crystal	case	method	remark	infrared intensity (per cell, field normal to the surface) [km/mol]
a-SiO₂ (4.1 OH/nm²)	band of the torsion of OH bonded to Si (mixed with the C-C stretch of CH3 bonded to C; the higher in wavenumber of 2 such; one mode per cell) at the reacting site after the step O-H* + Hf(NEtMe)4 → O-Hf(NEtMe)3* + HNEtMe, 1.5 nm² surface cell	rev-vdW-DF2	not checked against measurements; one small patch, and a learned potential made the glass; the product may have lower forms	7.5
(2×1) reconstruction of clean Si(001)	band of the symmetric Si-H stretch of SiH2 bonded to C and Ge (one mode per cell) at the reacting site after the step SiH3CH3(g) → SiH2CH3* + H* (at neighbouring atoms of two dimers in one row (bare Si and bare Ge)), 2.4 nm² surface cell	rev-vdW-DF2	not checked against measurements; the product may have lower forms	28